Simulation summary

Crystal	Symmetry	Method	Result	experiment
Mn2ZrW2I14	C2	r²SCAN+U+rVV10	V/N 37 A^3/atom	-
LiBiSe₂	R-3m, No. 166	HSE	theoretical energy gap 1.5 eV	-
FeSc₂GaO₆	P-6m2, No. 187	r²SCAN+U	net magnetic moment μ 0.0 Bohr magnetons per atom	-
NaCdAs	P6₃/mmc, No. 194	r²SCAN	heat of formation -0.4 eV/atom	-
Li3NiH6	R-3m	r²SCAN	heat of formation -0.3 eV/atom	-
GeTc₂O₆	P-31m, No. 162	HSE	Eg^HSE06 2.94 eV	-
cubic KCoF₃	-	r²SCAN	mass density 3.87 g cm⁻³; energy relative to competing phases -47 meV per atom; cohesive energy 4.26 eV/atom	density = 3.821 g/cm³ (cubic perovskite, 298 K, X-ray density)
ScTi6Cl16	P-3m1	r²SCAN+rVV10	heat of formation -2.0 eV/atom	-